Calculated properties

tetragonal NaTaO₃ (P4/mbm, #127) was studied in r2SCAN (remark: doubtful: it includes the strain energy of another functional's geometry), where its relative total energy (Fd-3m phase taken as zero) equals -101.7 meV per atom.
Within PET-MAD-S 1.6 (machine-learned potential), 1T-HfS₂ (P-3m1, #164) (remark: doubtful: it includes the strain energy of another functional's geometry) is found to have a relative total energy (Fd-3m phase taken as zero) of -6.54 meV per atom.